| compound | symmetry | case | functional | incompressibility [GPa] |
|---|---|---|---|---|
| CaHgF$_{4}$ | No. 129 | 2/2 superlattice | PET-MAD-S 1.6 (machine-learned potential) | 93 |